{"compound": "NiFe2Co", "space_group": "P-6m2, No. 187", "method": "r2SCAN", "net moment [μB/atom]": 2.06}